First-principles data

Mo (Im-3m), foreign Cu atom on the (110) crystal face, Cu line density of one atom per 8.1 Å of ledge, unreconstructed vicinal (5 4 -1) face with ledges along [1-11] and terraces 11.5 Å across | RPBE on rescaled PBEsol geometries (remark: not checked against measurements) | binding energy to the step (from its best terrace site to its best step site, positive if it gathers at steps): 0.30 eV | change in the step energy per length (on moving the Cu from the terrace to the step): -37 meV/Å | log10 of the ratio of its best step site's occupancy to its best terrace site's (dilute Boltzmann estimate at 25 °C): 5.2 | log10 of the ratio of its best step site's occupancy to its best terrace site's (dilute Boltzmann estimate at 200 °C): 3.2 | log10 of the ratio of its best step site's occupancy to its best terrace site's (dilute Boltzmann estimate at 400 °C): 2.3
Cu (Fm-3m), foreign In atom on the (111) crystal face, unreconstructed stepped (332) slab, type-B close-packed step edge with a triangular microfacet, terraces 11.7 Å across, 7.6 Å of step per In atom | r2SCAN+rVV10 on rescaled PBEsol geometries (remark: not checked against measurements; sensitive to the k-mesh) | binding energy to the step (from its best terrace site to its best step site, positive if it gathers at steps): 0.18 eV | change in the step energy per length (on moving the In from the terrace to the step): -24 meV/Å | log10 of the ratio of its best step site's occupancy to its best terrace site's (dilute Boltzmann estimate at 25 °C): 3.0 | log10 of the ratio of its best step site's occupancy to its best terrace site's (dilute Boltzmann estimate at 200 °C): 1.9 | log10 of the ratio of its best step site's occupancy to its best terrace site's (dilute Boltzmann estimate at 400 °C): 1.3
Ru (P63/mmc), foreign Cu atom on the (0001) crystal face, close-packed B step with a triangular microfacet, on unreconstructed stepped (01-19) with terraces averaging 10.5 Å wide between alternating A- and B-type steps, one Cu every 8.1 Å along the step | PBEsol (remark: not checked against measurements) | binding energy to the step (from its best terrace site to its best step site, positive if it gathers at steps): 0.22 eV | change in the step energy per length (on moving the Cu from the terrace to the step): -27 meV/Å | log10 of the ratio of its best step site's occupancy to its best terrace site's (dilute Boltzmann estimate at 25 °C): 3.7 | log10 of the ratio of its best step site's occupancy to its best terrace site's (dilute Boltzmann estimate at 200 °C): 2.3 | log10 of the ratio of its best step site's occupancy to its best terrace site's (dilute Boltzmann estimate at 400 °C): 1.6